Computed values

wurtzite boron monoarsenide(10-10), slab: large by the study of adsorption in HSE06 (starting from r²SCAN's structures) → HSE06 adsorption energy of CO -1.19 eV
samarium tantalum oxynitride (SmTaON₂) [Pmn2₁, No. 31], (010) facet by the study of adsorption in HSE06 (starting from r²SCAN's structures) → HSE06 adsorption energy of CO -1.08 eV
ordered CuGaGe₀.₅Si₀.₅S₄(010) [C2, No. 5], slab: large by the study of adsorption in HSE06 (starting from r²SCAN's structures) (remark: on one of two sides that nearly tie) → HSE06 adsorption energy of CO -0.76 eV
ordered MgHf₀.₂₅Ti₀.₇₅N₂(01-12) [R-3m, No. 166], slab: large by the study of adsorption in HSE06 (starting from r²SCAN+rVV10's structures) (remark: on one of two sides that nearly tie) → HSE06 adsorption energy of CO -0.59 eV
Co₄Sc₃Cr₂V₃O₁₆(10-1) [P2, No. 3], slab: large by the study of adsorption in HSE06 (starting from r²SCAN's structures) (remark: on one of two sides that nearly tie) → HSE06 adsorption energy of CO -0.99 eV
ordered W₈.₅Mo₁.₅S₁₉(010) [Imm2, No. 44], slab: large by the study of adsorption in HSE06 (starting from r²SCAN+rVV10's structures) → HSE06 adsorption energy of CO -0.84 eV
chalcopyrite ZnSnP2 [I-42d], (100) surface, slab: large by the study of adsorption in HSE06 (starting from r²SCAN's structures) → HSE06 adsorption energy of CO -0.32 eV
rutile tin(IV) oxide(110) by the study of adsorption in HSE06 (starting from r²SCAN+rVV10's structures) → HSE06 adsorption energy of CO -0.44 eV
chalcopyrite BeSiAs₂(100), slab: large by the study of adsorption in HSE06 (starting from r²SCAN's structures) → HSE06 adsorption energy of CO -0.99 eV
BaSm2PdO5 [P4/mbm], (101) surface by the study of adsorption in HSE06 (starting from r²SCAN's structures) → HSE06 adsorption energy of CO -2.03 eV
ordered BeSn₀.₅Si₀.₅P₂(010) [Pmn2₁, No. 31], slab: large by the study of adsorption in HSE06 (starting from r²SCAN+rVV10's structures) → HSE06 adsorption energy of CO -0.55 eV
PSeBr [P21/c], (10-1) surface by the study of adsorption in HSE06 (starting from r²SCAN+rVV10's structures) → HSE06 adsorption energy of CO -0.01 eV